Calculated properties

WC run on ZrNbF6 in Fm-3m, +1% biaxial strain in the (111) plane finished: theoretical E_gap = 0.0 eV
r2SCAN+rVV10 run on Zn3GeO4 in R3m, -1% biaxial strain in the (0001) plane finished: theoretical E_gap = 0.7 eV